Computed values

[RPBE//rev-vdW-DF2] step from cyclo[CH(O)CH2CHCHCHCH]* and O* (initial state) to cyclo[CCH2CH(O)CHCHCH]* and OH* (final state) on the Mo(110) facet: activation barrier from reactants adsorbed at infinite separation = 1.53 eV
[RPBE//rev-vdW-DF2] the reaction TiF4* + AlH2* → AlH2F* + TiF3* on Al-terminated γ-TiAl(110): activation barrier from reactants adsorbed at infinite separation = 0.63 eV
[rev-vdW-DF2] the reaction WO2Cl2* + H* → WO2Cl* + HCl* on Si-terminated tetragonal WSi2(112) (remark: this method missed its lab check): activation barrier from reactants adsorbed at infinite separation = 1.83 eV
[r2SCAN+rVV10//rev-vdW-DF2] CH2CC* + O* -> CHCC* + OH* on Rh (211) (remark: the same calculation in rev-vdW-DF2 missed its lab check; the slab's lower magnetic state isn't used): activation barrier from reactants adsorbed at infinite separation = 1.32 eV
[r2SCAN+rVV10//rev-vdW-DF2] Pt(CH3)2* + H* -> Pt(CH3)* + CH4* on Pt (111) (remark: the same calculation in rev-vdW-DF2 missed its lab check): activation barrier from reactants adsorbed at infinite separation = 0.94 eV
[RPBE//rev-vdW-DF2] the reaction WO2Cl2* + BH2* → WO2Cl* + BH2Cl* on W(110) (remark: a pose with a barely broken bond is lower; an earlier saddle may be higher): activation barrier from reactants adsorbed at infinite separation = 0.51 eV
[optB88-vdW//rev-vdW-DF2] CHCH(O)CHC* + O* -> CCHCH(C)O* + OH* on Ru (0001) (remark: the same calculation in rev-vdW-DF2 missed its lab check): activation barrier from reactants adsorbed at infinite separation = 1.65 eV
[r2SCAN+rVV10//rev-vdW-DF2] reaction Co(EtCp)* + H* → Co* + EtCpH* on Co(0001), EtCpH: 1-ethylcyclopentadiene (remark: the same calculation in rev-vdW-DF2 missed its lab check; only an estimate, as no saddle converged): activation barrier from reactants adsorbed at infinite separation = 2.32 eV
[optB88-vdW//rev-vdW-DF2] reaction NH* + O* → OH* + N* on Sc/Si-terminated ScSi(010) (axes c < a < b) (remark: the same calculation in rev-vdW-DF2 missed its lab check; the program warned about an electronic state; a lower minimum lies just before the saddle): activation barrier from reactants adsorbed at infinite separation = 0.22 eV
[optB88-vdW//rev-vdW-DF2] CH3C(O)CHO* + O* -> CH3C(O)CO* + OH* on Cu (111) (remark: the same calculation in rev-vdW-DF2 missed its lab check): activation barrier from reactants adsorbed at infinite separation = 1.19 eV
[rev-vdW-DF2] surface reaction H2(ads) + Cl(ads) → HCl(ads) + H(ads) on Ni-terminated δ-Ni2Si(100) (lattice parameters b < a < c) (remark: this method missed its lab check; only an estimate, as no saddle converged): activation barrier from reactants adsorbed at infinite separation = 1.12 eV
[rev-vdW-DF2] the reaction MoI2* + H* → MoI* + HI* on Si-terminated Mo3Si(110) (remark: this method missed its lab check; probably too high; only an estimate, as no saddle converged): activation barrier from reactants adsorbed at infinite separation = 1.77 eV